We ran DD-RSH-CAM with spin-orbit coupling on cubic KTaO$_{3}$ and found that its calculated E$_{g}$^dir − E$_{g}$ (DD-RSH-CAM) is 0.62 eV.
When ZnGaAlTiN4 in Pc is calculated with DD-RSH-CAM with spin-orbit coupling, the calculated E$_{g}$^dir − E$_{g}$ (DD-RSH-CAM) is 0.36 eV.